Simulation summary

tetragonal HfNi$_{2}$Si$_{2}$ (I4/mmm, #139), Cu$_{\mathrm{Si}}$ defect, 1/10 substitution | HSE06 hybrid DFT | substitutional energy: 2.22 eV
monoclinic TiHf$_{2}$TaSe$_{8}$ (C2/m, #12), Te$_{\mathrm{Se}}$ defect (next to 1 Hf and 2 Ta), 1/24 substitution | rVV10 | substitutional energy: 0.76 eV
ordered SnS$_{1.5}$Te$_{0.5}$, Sb$_{\mathrm{S}}$ defect (site 2 of 3) in a sheet, 1/18 substitution | PET-OMat-S (machine-learned potential) | substitutional energy: 1.07 eV
tetragonal BaZn$_{3}$Al$_{4}$ (P4/mmm, #123), Pb$_{\mathrm{Al}}$ defect, 1/16 substitution | r2SCAN meta-GGA | substitutional energy: 0.36 eV
Pd13In3 (Amm2), Zn substituting for In (next to 1 In and 11 Pd), 1 in 6 | BEEF-vdW (remark: doubtful: it includes the strain energy of another functional's geometry) | substitutional energy: 0.42 eV
tetragonal TaAs (I4$_{1}$md, #109), Ca$_{\mathrm{Ta}}$ defect, 1/18 substitution | r2SCAN meta-GGA | substitutional energy: 1.08 eV
orthorhombic HfSnS$_{3}$Se (Imm2, #44), P$_{\mathrm{S}}$ defect (site 1 of 3), 1/12 substitution | r2SCAN meta-GGA | substitutional energy: 2.70 eV
trigonal Hf$_{3}$TaS$_{7}$Se (P3m1, #156), Br$_{\mathrm{S}}$ defect (site 4 of 7), 1/28 substitution | r²SCAN+D3(BJ) | substitutional energy: -0.44 eV
tetragonal Nb$_{5}$Te$_{4}$ (I4/m, #87), Ir$_{\mathrm{Nb}}$ defect (7-fold site), 1/15 substitution | DFT (PBEsol) | substitutional energy: 1.16 eV
6R-TaSe$_{2}$, Te$_{\mathrm{Se}}$ defect (site 1 of 4), 1/16 substitution | r2SCAN meta-GGA (remark: doubtful: it includes the strain energy of another functional's geometry) | substitutional energy: 0.78 eV
Ba2Au3CuAs4 (C222), Cd substituting for Au (5-fold site), 1 in 9 | DFT (PBEsol) | substitutional energy: 0.37 eV
orthorhombic ordered WSe$_{1.5}$Te$_{0.5}$ (Pmm2, #25), Cl$_{\mathrm{Te}}$ defect, 1/4 substitution | HSE06 hybrid DFT (remark: doubtful: it includes the strain energy of another functional's geometry) | substitutional energy: 0.53 eV
rhombohedral Zr$_{8}$C$_{5}$N$_{3}$ (R$\bar{3}$m, #166), S$_{\mathrm{C}}$ defect (site 2 of 3), 1/10 substitution | DFT (PBEsol) | substitutional energy: -0.31 eV
cubic CaLaZnIn (F$\bar{4}$3m, #216), Ga$_{\mathrm{In}}$ defect, 1/8 substitution | SevenNet-0 (machine-learned potential) | substitutional energy: -0.11 eV
rhombohedral HfAs (R3m, #160), Ta$_{\mathrm{Hf}}$ defect (site 2 of 2), 1/14 substitution | rev-vdW-DF2 (remark: doubtful: it includes the strain energy of another functional's geometry) | substitutional energy: 1.65 eV
As$_{2}$Se$_{3}$, Br$_{\mathrm{Se}}$ defect (3-fold site) in a sheet, 1/27 substitution | r2SCAN meta-GGA (remark: doubtful: the cells may differ in a second way, such as a distortion that only some of them made, so their differences needn't come from the stated change) | substitutional energy: -0.31 eV